First-principles data

When an O atom (bonded to 2 In and 2 Ga; 2.96 Å from the defect) at an O vacancy (charge 0; the missing O was bonded to 2 Ga and 1 Zn; nearest metals Ga at 1.6 Å, Zn at 1.6 Å, Ga at 1.7 Å, Zn at 3.1 Å and In at 3.3 Å) in amorphous-phase InGaZnO$_4$ is calculated with LAK on r2SCAN geometries (remark: such values missed their lab check; a learned potential made the glass), the ¹⁷O quadrupole coupling constant (C_Q) is 3.95 MHz.

When an O atom (bonded to 1 In and 2 Ga at 1.84 to 2.15 Å) in amorphous In-Ga-Zn oxide (In:Ga:Zn = 2:1:1) (defect-free, quenched sample 6) is calculated with r2SCAN with semicore states (remark: such values missed their lab check; a learned potential made the glass), the ¹⁷O quadrupole coupling constant (C_Q) is 5.00 MHz.

When an O atom (bonded to 4 In and 1 Zn at 2.05 to 2.63 Å) in amorphous indium gallium zinc oxide with an atomic ratio of In:Ga:Zn = 5:1:6 (defect-free, quenched sample 3) is calculated with DFT-r2SCAN (remark: such values missed their lab check; a learned potential made the glass), the ¹⁷O quadrupole coupling constant (C_Q) is 1.16 MHz and the electric field gradient asymmetry parameter is 0.77.